Calculated properties

1. Sb2Se3 (C2/m), Sb on Se's site, site 4i at 0.47 0 0.71, in the growth that favours it most: r2SCAN+rVV10 with HSE06 band edges defect formation energy E^f for a mid-gap Fermi level 0.52 eV
2. TlPt$_{2}$Se$_{3}$ (P$\bar{3}$m1), missing Tl atom, in the growth limit that most favours this defect: r2SCAN with HSE06 band edges defect formation energy E^f for a mid-gap Fermi level -0.04 eV
3. CaZnSi$_{2}$O$_{6}$ clinopyroxene, Si-site Al, in the growth limit that most favours this defect: r2SCAN with HSE06 band edges defect formation energy E^f for a mid-gap Fermi level 0.37 eV
4. BiSiTe$_{3}$ (P$\bar{3}$1m), Te-site Sb, in the growth limit that most favours this defect: r2SCAN+rVV10 with HSE06 band edges (remark: further charges may be stable) defect formation energy E^f for a mid-gap Fermi level 0.36 eV
5. CdAl$_{4}$Sb$_{4}$S (R3m), missing Al atom, lattice site 3a (0 0 0.79), growth environment most favourable for its incorporation: r2SCAN+rVV10 with HSE06 band edges defect formation energy E^f for a mid-gap Fermi level 2.35 eV
6. Na$_{2}$Se$_{3}$ (Pnma), Se-site P, growth environment most conducive to this defect, lattice site 4c (0.38, 0.25, 0.2): r2SCAN with HSE06 band edges defect formation energy E^f for a mid-gap Fermi level 1.57 eV
7. enargite-type Cu$_{3}$PS$_{4}$, Cu-site Zn, lattice site 2a (0 0.15 0), growth environment most favourable for its incorporation: r2SCAN with HSE06 band edges defect formation energy E^f for a mid-gap Fermi level 1.14 eV
8. pre-perovskite PbTiO3 (I4/m), interstitial Pb, in the growth that favours it most: r2SCAN with HSE06 band edges (remark: further charges may be stable) defect formation energy E^f for a mid-gap Fermi level 0.74 eV